We ran r2SCAN on Se-substituted 4H-SiC (P63mc, 6.25% of C atoms replaced, dopant density 3.0×10²¹ cm⁻³) (ordered array of neutral impurities on hexagonal (h) sites, 4 nearest-neighbor Si, pure host's r2SCAN lattice, local symmetry 3m, spin-orbit coupling neglected) (remark: not checked against measurements; the structure may be peculiar to so small a cell; another form is close in energy, and other methods may prefer it) and found that its ΔE_VBM (doped minus undoped, host cores aligned) is 0.200 eV, its spectral weight P_Km(k) of the valence band edge state is 67 % and its Se share of the VB edge is 29 %.